DFT results

La,Ge-codoped m-ZrO$_2$ (P21/c), 12.5% La and 6.25% Ge per cation site, compensating V_O on 3.12% of O sites, σ = 0, single SQS configuration, Zr$_{26}$La$_4$Ge$_2$O$_{62}$
functional: DFT (PBEsol)
mean static permittivity (at fixed strain): 21.3
lowest principal static permittivity (at fixed strain): 18.1
middle principal static permittivity (at fixed strain): 22.4
highest principal static permittivity (at fixed strain): 23.3

tetragonal (P42/nmc) Hf0.5Zr0.5O2 with Ga on 12.5% of the cation sites and compensating vacancies on 3.12% of the O sites, clamped to the polar phase's (001) plane at -2% biaxial strain, in its own lowest orientation, one quasi-random Hf14Zr14Ga4O62 cell
functional: DFT (PBEsol)
remark: the same calculation in r2SCAN+rVV10 missed its lab check; the tetragonal cell is distorted, and is tetragonal only on average
mean static permittivity (at fixed strain): 28.4
static permittivity normal to the film (at fixed strain, with its fourfold axis in the film's plane): 31.5
lowest principal static permittivity (at fixed strain): 24.5
middle principal static permittivity (at fixed strain): 27.3
highest principal static permittivity (at fixed strain): 33.3

Er-doped, O-deficient tetragonal ZrO$_2$ (P42/nmc) with Er on 6.25% of cation sites and compensating vacancies on 1.56% of O sites, in-plane lattice fixed to the polar phase's (001) plane at 0% biaxial strain, most stable orientation of this phase, one Zr$_{30}$Er$_2$O$_{63}$ special quasirandom structure
functional: r2SCAN meta-GGA
remark: the same calculation in r2SCAN+rVV10 missed its lab check
mean static permittivity (at fixed strain): 52.1
static permittivity normal to the film (at fixed strain, with its fourfold axis in the film's plane): 69.7
lowest principal static permittivity (at fixed strain): 19.8
middle principal static permittivity (at fixed strain): 61.2
highest principal static permittivity (at fixed strain): 75.3

monoclinic Hf$_{0.5}$Zr$_{0.5}$O$_2$ (P21/c) alloyed with Ti at 6.25% of the metal sites, in-plane lattice fixed to the polar phase's (111) plane at 0% biaxial strain, most stable orientation of this phase, one Hf$_{15}$Zr$_{15}$Ti$_2$O$_{64}$ special quasirandom structure
functional: r2SCAN meta-GGA
remark: not checked against measurements; the monoclinic phase is strongly distorted
mean static permittivity (at fixed strain): 27.0
static permittivity normal to the film (at fixed strain, with its long axis at about 55° to the film's normal, its twofold axis at about 55° to the film's normal and the normal within its acute angle): 22.4
mean optical permittivity: 4.78
lowest principal static permittivity (at fixed strain): 17.1
middle principal static permittivity (at fixed strain): 25.8
highest principal static permittivity (at fixed strain): 38.0

polar orthorhombic Hf$_{0.5}$Zr$_{0.5}$O$_2$ (space group Pca2₁), film orientation (111), -3% biaxial strain, Hf$_{16}$Zr$_{16}$O$_{64}$ simulation cell, one quasi-random structure
functional: r2SCAN+rVV10
remark: not checked against measurements
mean static permittivity (at fixed strain): 21.6
static permittivity normal to the film (at fixed strain): 23.4
mean optical permittivity: 4.92
static permittivity along the long axis a (at fixed strain): 18.6
static permittivity along b (at fixed strain): 22.5
static permittivity along the polar axis c (at fixed strain): 23.7

perovskite polymorph of CaHfO$_3$, coherent (111) film at 0% biaxial strain, one P21/c domain, pseudocubic axes a, b, c from shortest to longest, 0 K, strain held constant
functional: r2SCAN+rVV10 with PBEsol's Born charges and ε∞
remark: not checked against measurements
mean static permittivity: 28.7
static permittivity normal to the film: 28.6
static permittivity along a: 36.2
static permittivity along b: 25.0
static permittivity along c: 25.0

monoclinic (P21/c) Hf0.5Zr0.5O2 with Eu on 6.25% of the cation sites and compensating vacancies on 1.56% of the O sites, stress-free, one quasi-random Hf15Zr15Eu2O63 cell
functional: DFT-LDA
mean static permittivity (at fixed strain): 18.3
lowest principal static permittivity (at fixed strain): 15.2
middle principal static permittivity (at fixed strain): 19.0
highest principal static permittivity (at fixed strain): 20.6

monoclinic (P21/c) Hf0.5Zr0.5O2 with Al on 6.25% of the cation sites and Ta on 6.25% of the cation sites, stress-free, one quasi-random Hf14Zr14Al2Ta2O64 cell
functional: r2SCAN meta-GGA
mean static permittivity (at fixed strain): 19.3
lowest principal static permittivity (at fixed strain): 16.1
middle principal static permittivity (at fixed strain): 20.0
highest principal static permittivity (at fixed strain): 21.8